Calculated properties

L12 LaTl3 | PET-OMAD-S (machine-learned potential) | mean atomic volume: 27.7 Å3/atom
AlBAs2 (#160), at 15 GPa | DFT-PBEsol | mean atomic volume: 16.0 Å3/atom
InGaAlP3 (#156), +2.4% uniaxial strain along [0001] | GFN1-xTB (tight binding) | mean atomic volume: 23.5 Å3/atom
RuIrGeTi (#99) | DFT-r2SCAN | mean atomic volume: 14.4 Å3/atom